Computed values

Crystal  Symmetry  Case  Method  Result
(100)-oriented YTiNbIr2 surface  I-4m2  film thickness 8.6 Å  rev-vdW-DF2  density of states N(E) averaged over approximately EF ± 0.2 eV 1.002 states/eV per atom
InNiSb  F-43m  (110) surface, 8.7 Å film  LDA  density of states N(E) averaged over approximately EF ± 0.2 eV 0.344 states/eV per atom
SrPtAs  P-6m2  -  r2SCAN-L  density of states N(E) averaged over approximately EF ± 0.2 eV 0.502 states/eV per atom; ⟨vF⟩ 5.743 10⁵ m/s
Nb6CN2  -  (10-10) film, about 9 Å thick (on the ordered crystal's own axes), with Ta for the outermost Nb  optB88-vdW  density of states N(E) averaged over approximately EF ± 0.2 eV 0.689 states/eV per atom
BaRhPdBi2  P21/m  -  HSE03  density of states N(E) averaged over approximately EF ± 0.2 eV 0.525 states/eV per atom
(100)-oriented MgPt5Pd2 surface  I4/mmm  film thickness 5.8 Å  BEEF-vdW  density of states N(E) averaged over approximately EF ± 0.2 eV 1.403 states/eV per atom
(001)-oriented VW surface  Fd-3m  film thickness 12.2 Å  AM05  density of states N(E) averaged over approximately EF ± 0.2 eV 1.019 states/eV per atom; spin polarization near EF 27.97 %; largest single-site spin moment (m_max) 1.839 Bohr magnetons
(100)-oriented CaNi2SiAs surface  I4mm  film thickness 4.0 Å  PBEsol  density of states N(E) averaged over approximately EF ± 0.2 eV 0.715 states/eV per atom